## ferroelectric Pca2_1 ZrO2(001) film sandwiched between W(110) electrodes under short-circuit conditions, 8 cation planes thick, bcc W strained to fit the film, abrupt single-domain model, polarization counted from cubic fluorite, with 1/2 N added for each outermost cation at its top interface
PBEsol on r2SCAN+rVV10 geometries results
remark: not checked against measurements; such voltages were far off in lab checks, mostly with the wrong sign
built-in bias Vbi (TE minus BE electron barrier, D = 0): -0.21 V

## zinc-blende Si0.5Ge0.5, H–Ga complex (H(i)–Ga(Si)), an ordered alloy, charge -1, spin 1/2, about Cs symmetry, nucleus: Ge with 1 H at 1.72 Å, 2 Si at 2.36 Å and 1 Ga at 2.40 Å, 3.29 Å from the atom with the most spin
DD-PBE0 on HSE06 geometries results
remark: this charge is never the stable one; probably depends on the cell's size; the isotropic part lacks core polarization
a_iso(⁷³Ge): -21.8 MHz
⁷³Ge axial hyperfine parameter b (defined by A∥ = a + 2b): -7.48 MHz

## solid Pb(C11H21Si2)2 (C11H21Si2 has SMILES C[Si](C)(C)c1cc[c-]([Si](C)(C)C)c1), molecular crystal, space group P21/c, 4 formula units per primitive cell
rev-vdW-DF2 results
remark: this method missed its lab check on differences between like compounds; this functional's sublimation energies depend on the pseudopotentials
ΔE_sub (static, no vibrations): 149.7 kJ/mol
molar enthalpy of sublimation at T = 298 K, taken as the electronic sublimation energy minus 2RT: 144.8 kJ/mol
E_coh (relative to isolated molecules at the in-crystal geometry): 154.9 kJ/mol
conformational energy change from the in-crystal to the relaxed gas-phase geometry: -5.1 kJ/mol

## amorphous In-Zn mixed oxide with a molar In-to-Zn ratio of 5:1, O atom (bonded to 4 In at 2.06 to 2.63 Å), defect-free, quenched sample 3
LAK on r2SCAN geometries results
remark: such values missed their lab check; a learned potential made the glass
¹⁷O QCC (C_Q): 1.52 MHz

## RuCp2 adsorbed on 4H-SiC(000-1), with one H on each top C atom, coverage 1.02 per nm², intact
r2SCAN+rVV10 results
adsorption-induced deformation energy of the surface: 0.00 eV
adsorbate distortion energy: 0.00 eV
interaction energy between the deformed adsorbate and the deformed surface: -0.46 eV
nonlocal dispersion contribution to the adsorption energy: -0.40 eV

## slab of Si(111) whose top-layer atoms are each capped with one H, etch step (*Si)3Si(CH3) + HCl(g) → (*Si)2SiCl(CH3) + *SiH (HCl breaking the Si-Si back bond), 1.15 nm² cell
r2SCAN+rVV10 results
remark: its k-points omit Γ, so the gap may be too wide
HOMO level of the slab before the etch step (E_vac = 0): -4.89 eV
vacuum-referenced lowest unoccupied eigenvalue of the slab prior to the step: -3.47 eV

## β-Si3N4(0001) surface with 6.0 F atoms and 6.0 NH groups per nm², etch step (*N)SiF3 + H(g) → *N• + SiHF3(g) (H• breaking the last Si-N back bond, from the Si side; once the site has reacted with 2 HF), 1.50 nm² cell
transition-state theory on r2SCAN+rVV10 results
remark: this method missed its lab check on barriers; a lower path may exist; semilocal DFT tends to lower or remove radicals' barriers
log10(r/s⁻¹) for barrier crossing per vacant site from the gas at 1 Torr and 25 °C: -8.8
log10(r/s⁻¹) for barrier crossing per vacant site from the gas at 1 Torr and 250 °C: -3.0
log10(r/s⁻¹) for barrier crossing per vacant site from the gas at 1 Torr and 600 °C: 0.0

## amorphous In-Zn mixed oxide with a molar In-to-Zn ratio of 2:1, O atom (neighbours In at 2.08 Å (which has 6 O), In at 2.10 Å (5 O), In at 2.23 Å (3 O); 2.43 Å from the defect) at an O vacancy with one H 3.1 Å away (charge -1; as H on metal; the missing O was bonded to 3 In; the metals nearest to the vacant site are In at 1.5 Å, In at 2.1 Å, In at 2.4 Å, Zn at 2.4 Å and In at 3.6 Å)
HSE06 ΔSCF on r2SCAN geometries results
remark: not checked against measurements; a learned potential made the glass; it may ionize in a larger cell; metals trap two of the electrons, and in HSE06 such forms are almost never as stable as charge +1; includes a lasting rearrangement of the glass; without the cell's charged background, about 0.2 eV higher per unit of positive charge
O 1s BE shift vs. mean O BE of the defect-free film: -0.68 eV

## a-ZrO2/a-Al2O3 interface with a nearby oxygen vacancy, 0.6 Å into the amorphous ZrO2 from interface 1, at a site bonded to 3 Zr, Fermi level at the VBM of amorphous ZrO2, against O2 molecules
HISS results
remark: one site in one model; not converged with the cell's size; not checked against measurements
E^f (q = +1): 1.44 eV

## AlOs (Pm-3m), vacancy-assisted In migration, on Os's site, paired with a vacancy of Os, rich limits set by the pure elements or spontaneous vacancies, ignoring other compounds
PBEsol on r2SCAN geometries results
remark: the same calculation in r2SCAN missed its lab check; an upper bound; diffusion in real samples may be far faster
Ea for diffusion, equilibrium cv, Os-rich: 4.30 eV
Ea for diffusion, equilibrium cv, Al-rich: 3.59 eV

## monoclinic HfO2 (P2_1/c), Sn–Nb complex (Sn(Hf)–Nb(Hf)), charge 0, spin 1/2, about C1 symmetry, nucleus: Nb with 7 O at 1.98 to 2.27 Å, part of the defect and with the most spin
DD-PBE0 on HSE06 geometries results
Voronoi spin population of the atom: 0.753 electrons

## gaseous Mo(vtms)(CO)4, name: tetracarbonyl(vinyltrimethylsilane)molybdenum
binary-encounter-Bethe (BEB) theory on G0W0 levels//ωB97X-D3(BJ) results
remark: not checked against measurements; a structure keeps a stray imaginary mode
electron-impact TICS at 8 eV: 0.164 Å²
electron-impact TICS at 10 eV: 1.33 Å²
electron-impact TICS at 12 eV: 2.69 Å²
electron-impact TICS at 15 eV: 5.64 Å²
electron-impact TICS at 20 eV: 13.4 Å²
electron-impact TICS at 30 eV: 24.9 Å²

## GaInO4Zn (R3m), Ba on the In site (Ba(In)), ordered model, charge -1, no free-carrier scattering, averaged over directions
HSE06 (partly with r2SCAN force constants) + T-matrix and Boltzmann transport results
remark: the same calculation in r2SCAN missed its lab check on dopants that give free carriers; the defect's scattering is probably a little low; the real, disordered material conducts heat much less well
lattice thermal conductivity κL (300 K, 1e17 defects/cm³): 24.6 W/m-K
phonon thermal conductivity at 300 K and a defect density of 1 × 10¹⁸ cm⁻³: 24.4 W/m-K
κL at 300 K with 1 × 10¹⁹ defects/cm³: 23.3 W/m-K
lattice contribution to the thermal conductivity at 300 K with 1 × 10²⁰ defects per cm³: 19.8 W/m-K
κL at 300 K with 1 × 10²¹ defects/cm³: 11.7 W/m-K

## aqueous MoO2(OH)-OMoO2OH + F⁻ reaction (Mo–O cleavage, MoO3 cluster model), 2 further explicit waters, etchant at 1 mol/L, a path on which the metal first binds the new group
ωB97M-V/C-PCM//B3LYP-D4 results
remark: this method missed its lab check; includes the metal's uptake of water; the metal may hold too few waters; forms with a further bridge, which can be much lower, were left out
free energy of the pre-reaction complex with respect to the isolated reactants at 25 °C: -45.1 kJ/mol
Gibbs free energy of the first transition state (Mo-F bond formation and H transfer) relative to the separated reactants at 25 °C: -47.4 kJ/mol
Gibbs free energy of the intermediate (bond intact, new non-water ligand on the metal) relative to the separated reactants at 25 °C: -96.8 kJ/mol
free-energy change from the separated reactants to the second transition state (Mo–O bond scission accompanied by hydrogen transfer) at 25 °C: -46.1 kJ/mol
ΔGPC relative to isolated reactants (T = 25 °C): -69.6 kJ/mol

## the reaction BH3* → BH2* + H* on Mo(110) precovered with 4.5 N(CH3)2 per nm², 1.12 nm² cell
r2SCAN+rVV10//rev-vdW-DF2 results
remark: the same calculation in rev-vdW-DF2 missed its lab check on clean surfaces' barriers; the layer rearranges into a higher form than its reference, and a lower one may exist; any barrier to entering the layer is left out
ETS relative to the gas-phase reactant: -2.42 eV

## polar orthorhombic (Pca21) HfO2 with Be on 3.12% of the cation sites and compensating vacancies on 1.56% of the O sites, clamped to the polar phase's (111) plane at +2% biaxial strain, in its own lowest orientation, one quasi-random Hf31BeO63 cell
DFT (LDA) results
remark: not checked against measurements
total energy relative to the ferroelectric orthorhombic (Pca2_1) film: -0.2 meV per formula unit

## amorphous In-Ga-Zn oxide (In:Ga:Zn = 1:2:1), Ga atom (with a share of the trapped electrons; neighbours O at 1.87, 1.94 and 1.99 Å; nearest metal Ga at 2.57 Å; 1.54 Å from the defect) at an O vacancy (charge 0; the missing O was bonded to 1 In and 2 Ga; nearest metals Ga at 1.4 Å, Ga at 1.5 Å, In at 3.3 Å, In at 3.4 Å and Ga at 3.5 Å)
DFT (r2SCAN) results
remark: not checked against measurements; a learned potential made the glass; includes a lasting rearrangement of the glass; with the core hole its sign may differ
Ga 1s binding energy shift in the initial-state approximation, relative to the Ga mean in the pristine film: 0.06 eV
Ga 1s binding energy shift without final-state effects, relative to the same atom in the absence of the defect: 0.11 eV

## Si vacancy with 2 N in place of 2 C beside it near the interface of SiO2 on the polar faces of 4H-SiC, 3.2 Å into the 4H-SiC from interface 1, the Si face, (0001), of 4H-SiC against SiO2
HISS results
remark: one site in one model; the same calculation in HSE06 missed its lab check
E(-1/-2) − EV in terms of the 4H-SiC valence band edge: 2.65 eV

## gaseous WCl2(NH2), name: amidodichlorotungsten
binary-encounter-Bethe (BEB) theory on G0W0 levels//ωB97X-D3(BJ) results
remark: not checked against measurements
total electron-impact ionization cross section at the peak: 15.7 Å²
peak position of the electron-impact ionization cross section: 68 eV

## bare TiN(111), ending in Ti, surface Ti atom (bonded to 3 N, and to O of the adsorbate; level with the adsorbate-free surface's top heavy atom; one of 6 alike) beside reacted RuO4 (split into Ru (on Ti) and 4 × O (on Ti)), coverage 1.08 per nm²
PBEsol ΔSCF on r2SCAN+rVV10 geometries results
remark: its lab check passed, but had no case like this; other products may be lower
Ti 2p3/2 core-level shift with respect to the substrate line: -0.31 eV

## V_N–2H complex near the Si3N4/Si(001) interface, 2.1 Å into the amorphous Si3N4 from interface 1
HISS results
remark: one site in one model; the defect moves or rebonds away from this site; not checked against measurements
Eb relative to 2 free H atoms (positive if bound), at fixed charge q = +1: 4.30 eV
binding energy relative to 2 free H atoms (positive if bound), Fermi level at the VBM of Si: 5.26 eV

## Ge, substitutional Fe (Fe(Ge)), at the measured lattice, charge -2, spin 2, about D2d symmetry, nucleus: Ge with 1 Fe at 2.40 Å and 3 Ge at 2.44 to 2.45 Å, 2.4 Å from the atom with the most spin, mean of 4 alike
DD-PBE0 on HSE06 geometries results
Voronoi spin population of the atom: 0.030 electrons

## chlorinated rutile TiO2(110), with 2.6 terminal Cl and 2.6 bridging Cl per nm², O atom (bonded to C, and to Ti of the surface) of intact adsorbed HCOOH, coverage 0.87 per nm²
PBEsol ΔSCF on r2SCAN+rVV10 geometries results
remark: its lab check passed, but had no case like this
binding energy Eb of the oxygen 1s level with respect to the vacuum level of the surface without adsorbates (calibrated to one measured line): 538.67 eV
O 1s core-level shift with respect to the substrate line: 2.14 eV

## Ga2O3 in the amorphous state, O atom (bonded to 3 Ga at 1.85 to 1.95 Å) (the 3rd highest in coupling of 3 such), defect-free, quenched sample 6
r2SCAN with semicore states results
remark: such values missed their lab check; a learned potential made the glass
¹⁷O QCC (C_Q): 2.28 MHz

## Co diffusion along the symmetric tilt grain boundary of hcp Ru with boundary plane (11-24) and tilt axis [1-100]
RPBE results
remark: the same calculation in r2SCAN missed its lab check
E(substitutional Co) − E(most stable Co state there): 0.00 eV
energy difference between the substitutional Co–vacancy pair on Ru sites and the most stable state of Co there: 1.30 eV
interstitial or interstitialcy Co defect energy, with the most stable Co state there as zero: 0.26 eV

## intermediate of the gas-phase ligand exchange Ru(acac)3 + BH3 → RuH(acac)2 + BH2OC(CH3)(CHC(CH3)(O)), doublet, with both the old and the new bonds; acac: acetylacetonate
ωB97X-D3(BJ) results
molar entropy at 298 K and 1 bar referenced to the isolated reactants: -157.0 J/(mol K)
Ru···B separation in the additional bonding contact between the reactants: 2.57 angstrom
Mayer bond index of the additional Ru–B bond joining the two reactants: 0.27
sum of Hirshfeld charges on the atoms of the first reactant: 0.25 e
total spin population on the atoms of the first reactant: 1.00

## OH⁻-mediated W–O bond scission in the WO3 model cluster WO2(OH)-OWO2OH in water, 4 further explicit waters, etchant at 1 mol/L, hydrolysis
ωB97M-V/C-PCM//B3LYP-D4 results
remark: this method missed its lab check; the change with temperature is unreliable; the metal has fewer neighbors than in many solids, so may react far more easily than its film; the metal may hold too few waters; ωB97M-V's barriers on metals are below measured ones; forms with a further bridge, which can be much lower, were left out
lg(k/s⁻¹) per bond from Eyring theory at 80 °C and c(etchant) = 1 mol/L: 7.9

## HfO4Si (I4_1/amd), vanadium on the Hf site, in its lowest form at each charge
hybrid DFT (HSE06) results
remark: the supercell may bias an open shell's anisotropy; not checked against measurements
minimum principal component of the elastic dipole tensor, charge state -1, Fermi level at the valence band maximum (positive for expansion): -5.6 eV
middle of the three eigenvalues of the elastic dipole P, charge state q = -1, Fermi level pinned at the VBM, P > 0 for expansion: -3.5 eV
largest principal value of the elastic dipole tensor in charge state -1 with the Fermi level at the VBM (positive for lattice expansion): 1.4 eV

## first transition state in the aqueous cleavage of the Si-O bond of Si(OH)3-OB(OH)2 (a cluster model of borosilicate glass) by F⁻ with NH4⁺, 3 further explicit waters, etchant at 1 mol/L, its parts already together, associative path; at this point: Si-F forms
ωB97M-V/SMD//B3LYP-D4 results
Wiberg bond index of the Si–O bond to the leaving group: 0.69
IAO partial charge of the central Si: 1.92 e
leaving-oxygen IAO charge: -0.88 e
Wiberg bond index of the forming Si–F bond: 0.20

## amorphous Ga-Zn mixed oxide with a molar Ga-to-Zn ratio of 5:1, Ga atom (bonded to 4 O; 2.11 Å from the defect) at an O vacancy holding one H (charge +1; as H on metal; the missing O was bonded to 3 Ga; nearest metals Ga at 1.8 Å, Ga at 2.1 Å, Ga at 2.9 Å, Ga at 3.1 Å and Ga at 3.7 Å)
DFT (r2SCAN) results
remark: such values missed their lab check; a learned potential made the glass; includes a lasting rearrangement of the glass
quadrupole interaction constant C_Q of the ⁷¹Ga nucleus: 31.6 MHz
EFG asymmetry parameter η: 0.61

## cubic SrTiO3 (Pm-3m) with Ce on 3.7% of the Ti sites (6.2×10²⁰ cm⁻³), periodic array of neutral dopants, at the undoped r2SCAN lattice, no spin-orbit coupling
DFT (r2SCAN) results
remark: the same calculation in HSE06 missed its lab check; forms that distort the whole host were lower
calculated energy gap change due to doping, between the band edges of host character: 0.052 eV

## a rearranged form of fluorinated wurtzite ZnO(10-10), with F, after adsorbing 4.5 HF per nm², 1.34 nm² cell
r2SCAN+rVV10 results
remark: a rebuilt layer, which a real surface needn't reach
shift of the vacuum level from the unmodified surface, relative to the potential deep in the slab: -0.41 eV